Computed values

| Formula | Symmetry | Method | Remark | Result | experimental value |
|---|---|---|---|---|---|
| Sr6AlSb2 | P-62m, no. 189 | PET-OMat-S (machine-learned potential) | - | stiffness matrix element C44 21.10 GPa; ν_H 0.248; longitudinal wave velocity of the polycrystalline aggregate 3.570 km s⁻¹; isotropic aggregate V_S 2.067 km s⁻¹; θ_D^el 202.9 K | - |
| SrHfPt | P4/nmm, no. 129 | SevenNet-0 (machine-learned potential) | doubtful: it relaxed to a cell whose proportions differ from the given one's by over 8% | stiffness matrix element C44 11.92 GPa; ν_H 0.362; longitudinal wave velocity of the polycrystalline aggregate 2.487 km s⁻¹; isotropic aggregate V_S 1.156 km s⁻¹; θ_D^el 127.3 K | - |
| Ta4GaB | P4/mcc, no. 124 | PET-MAD-S 1.6 (machine-learned potential) | - | stiffness matrix element C44 100.4 GPa; ν_H 0.246; longitudinal wave velocity of the polycrystalline aggregate 4.295 km s⁻¹; isotropic aggregate V_S 2.492 km s⁻¹; θ_D^el 332.5 K | - |
| TiPt2Al | P4/mmm | EAM (force field) | doubtful: it relaxed to a cell whose proportions differ from the given one's by over 8% | stiffness matrix element C44 60.75 GPa; ν_H 0.381; longitudinal wave velocity of the polycrystalline aggregate 4.421 km s⁻¹; isotropic aggregate V_S 1.937 km s⁻¹; θ_D^el 260.8 K | - |
| NaLi2AcP2 | P-3m1, no. 164 | PET-OMat-S (machine-learned potential) | - | stiffness matrix element C44 43.94 GPa; ν_H 0.176 | - |
| In2SiS | P-4m2, no. 115 | HSE06 | - | stiffness matrix element C44 35.10 GPa; ν_H 0.285; longitudinal wave velocity of the polycrystalline aggregate 4.536 km s⁻¹; isotropic aggregate V_S 2.487 km s⁻¹; θ_D^el 274.5 K | - |
| Rb4Al3InBi4H4 | P3m1, no. 156 | MACE-MPA-0 (machine-learned potential) | - | stiffness matrix element C44 10.03 GPa; maximum phonon frequency at Γ (simulation cell) 1464 cm^-1; energy relative to the composition-weighted average of RbInBiH and RbAlBiH in their P3m1 forms 3.797 meV/atom; ν_H 0.301; longitudinal wave velocity of the polycrystalline aggregate 2.573 km s⁻¹; isotropic aggregate V_S 1.373 km s⁻¹ | - |
| La2Cu2GeSn | P-6m2 | PBEsol | - | stiffness matrix element C44 48.95 GPa; ν_H 0.262; longitudinal wave velocity of the polycrystalline aggregate 4.359 km s⁻¹; isotropic aggregate V_S 2.474 km s⁻¹; θ_D^el 289.3 K | - |
| BaSb2 | I41/amd, no. 141 | MACE-MPA-0 (machine-learned potential) | - | stiffness matrix element C44 3.82 GPa; ν_H 0.476; longitudinal wave velocity of the polycrystalline aggregate 2.664 km s⁻¹; isotropic aggregate V_S 0.574 km s⁻¹; θ_D^el 60.48 K | - |
| Ge2Si5C | I-4, no. 82 | r2SCAN | - | stiffness matrix element C44 100.4 GPa; ν_H 0.201; H_V (empirical estimate) 12.40 GPa; longitudinal wave velocity of the polycrystalline aggregate 7.910 km s⁻¹; isotropic aggregate V_S 4.837 km s⁻¹; θ_D^el 611.3 K | - |
| FeCo2Pt5Ni2 | P4/mmm, no. 123 | SevenNet-l3i5 (machine-learned potential) | - | stiffness matrix element C44 130.3 GPa; ν_H 0.325; longitudinal wave velocity of the polycrystalline aggregate 4.941 km s⁻¹; isotropic aggregate V_S 2.518 km s⁻¹; θ_D^el 355.6 K | - |
| Ta2RuPdSn2 | I-42d | MACE-MPA-0 (machine-learned potential) | - | stiffness matrix element C44 51.49 GPa; maximum phonon frequency at Γ (simulation cell) 225.8 cm^-1; ν_H 0.372; longitudinal wave velocity of the polycrystalline aggregate 4.668 km s⁻¹; isotropic aggregate V_S 2.107 km s⁻¹; θ_D^el 261.0 K | - |
| μ-phase Ta7Ni6 | - | MACE-MPA-0 (machine-learned potential) | - | stiffness matrix element C44 67.83 GPa; ν_H 0.335; longitudinal wave velocity of the polycrystalline aggregate 4.784 km s⁻¹; isotropic aggregate V_S 2.385 km s⁻¹; θ_D^el 325.8 K | - |
| Cd2Hg2ZnSe5 | I-4m2, no. 119 | PET-MAD-S 1.6 (machine-learned potential) | - | stiffness matrix element C44 25.10 GPa; ν_H 0.342 | - |
| CaCuIn | P-62m, no. 189 | PET-OMat-S (machine-learned potential) | - | stiffness matrix element C44 34.28 GPa; ν_H 0.291; longitudinal wave velocity of the polycrystalline aggregate 3.874 km s⁻¹; isotropic aggregate V_S 2.102 km s⁻¹; θ_D^el 247.4 K | - |
| NiSbO4 | I41md | CHGNet 0.3.0 (machine-learned potential) | - | stiffness matrix element C44 33.34 GPa; maximum phonon frequency at Γ (simulation cell) 635.2 cm^-1; ν_H 0.373; longitudinal wave velocity of the polycrystalline aggregate 5.085 km s⁻¹; isotropic aggregate V_S 2.290 km s⁻¹; θ_D^el 344.6 K | - |
| Rh2NiInC | P4/mmm, no. 123 | HSE06 | - | stiffness matrix element C44 40.15 GPa; ν_H 0.358; longitudinal wave velocity of the polycrystalline aggregate 5.645 km s⁻¹; isotropic aggregate V_S 2.652 km s⁻¹; θ_D^el 380.5 K | - |
| ordered IrIn0.5Ga0.5 | P4/mmm, no. 123 | MACE-MPA-0 (machine-learned potential) | - | stiffness matrix element C44 63.51 GPa; ν_H 0.358; longitudinal wave velocity of the polycrystalline aggregate 4.427 km s⁻¹; isotropic aggregate V_S 2.082 km s⁻¹; θ_D^el 279.0 K | - |
| Pd8Ag | I4/mmm, no. 139 | PET-OMAD-S (machine-learned potential) | - | stiffness matrix element C44 66.04 GPa; ν_H 0.402; longitudinal wave velocity of the polycrystalline aggregate 4.457 km s⁻¹; isotropic aggregate V_S 1.805 km s⁻¹; θ_D^el 248.3 K | - |
| MgHg4STe4 | I-4m2, no. 119 | PET-OMAD-S (machine-learned potential) | - | stiffness matrix element C44 15.09 GPa; ν_H 0.380; longitudinal wave velocity of the polycrystalline aggregate 2.835 km s⁻¹; isotropic aggregate V_S 1.247 km s⁻¹; θ_D^el 131.5 K | - |
| Ti3Ir2RhIn3 | P-62m, no. 189 | PET-MAD-S 1.6 (machine-learned potential) | - | stiffness matrix element C44 62.12 GPa; maximum phonon frequency at Γ (simulation cell) 260.6 cm^-1; ν_H 0.356; longitudinal wave velocity of the polycrystalline aggregate 4.448 km s⁻¹; isotropic aggregate V_S 2.102 km s⁻¹; θ_D^el 274.7 K | - |
| Fe5Al2 | R-3m, no. 166 | MEAM (force field) | - | stiffness matrix element C44 51.16 GPa; ν_H 0.305; longitudinal wave velocity of the polycrystalline aggregate 5.931 km s⁻¹; isotropic aggregate V_S 3.143 km s⁻¹; θ_D^el 455.5 K | - |
| cubic perovskite strontium ferrate(IV) | Pm-3m, no. 221 | PBEsol | - | stiffness matrix element C44 113.2 GPa; maximum local spin moment 2.676 μ_B; ν_H 0.244; longitudinal wave velocity of the polycrystalline aggregate 7.222 km s⁻¹; isotropic aggregate V_S 4.201 km s⁻¹; θ_D^el 627.1 K | ordered moment = 2.7 μB (perovskite, for Fe, 77 K, helical spin structure) |
| LiFeHf2O6 | R3, no. 146 | PBEsol | - | stiffness matrix element C44 48.07 GPa; maximum phonon frequency at Γ (simulation cell) 691.1 cm^-1; maximum local spin moment 3.893 μ_B; ν_H 0.311; longitudinal wave velocity of the polycrystalline aggregate 5.361 km s⁻¹; isotropic aggregate V_S 2.807 km s⁻¹ | - |
| Co7PdNi2 | P3m1 | SevenNet-0 (machine-learned potential) | - | stiffness matrix element C44 55.02 GPa; ν_H 0.334 | - |
| CaPt3P | I4mm | PET-OMat-S (machine-learned potential) | - | stiffness matrix element C44 47.12 GPa; ν_H 0.337; longitudinal wave velocity of the polycrystalline aggregate 4.098 km s⁻¹; isotropic aggregate V_S 2.033 km s⁻¹; θ_D^el 260.2 K | - |
| Ni2AuCu | I-4m2 | MACE-MPA-0 (machine-learned potential) | - | stiffness matrix element C44 82.92 GPa; ν_H 0.339; longitudinal wave velocity of the polycrystalline aggregate 4.334 km s⁻¹; isotropic aggregate V_S 2.138 km s⁻¹; θ_D^el 304.7 K | - |
| Sc3As2S | P-3m1, no. 164 | PET-MAD-S 1.6 (machine-learned potential) | - | stiffness matrix element C44 69.44 GPa; ν_H 0.220; longitudinal wave velocity of the polycrystalline aggregate 6.041 km s⁻¹; isotropic aggregate V_S 3.618 km s⁻¹; θ_D^el 442.1 K | - |
| V2Pt9Ga | P4/mmm, no. 123 | MACE-MPA-0 (machine-learned potential) | - | stiffness matrix element C44 98.13 GPa; ν_H 0.332 | - |
| MnFe8 | I4/mmm | MEAM (force field) | - | stiffness matrix element C44 113.7 GPa; ν_H 0.287; longitudinal wave velocity of the polycrystalline aggregate 5.954 km s⁻¹; isotropic aggregate V_S 3.253 km s⁻¹; θ_D^el 474.5 K | - |
| Ga5N2PAs2 | R3m, no. 160 | PET-OMat-S (machine-learned potential) | - | stiffness matrix element C44 40.21 GPa; ν_H 0.279; H_V (empirical estimate) 6.287 GPa; longitudinal wave velocity of the polycrystalline aggregate 5.156 km s⁻¹; isotropic aggregate V_S 2.854 km s⁻¹; θ_D^el 360.5 K | - |
| SrCaGe | P4/nmm | MACE-MPA-0 (machine-learned potential) | - | stiffness matrix element C44 21.55 GPa; ν_H 0.255; longitudinal wave velocity of the polycrystalline aggregate 4.396 km s⁻¹; isotropic aggregate V_S 2.523 km s⁻¹; θ_D^el 263.4 K | - |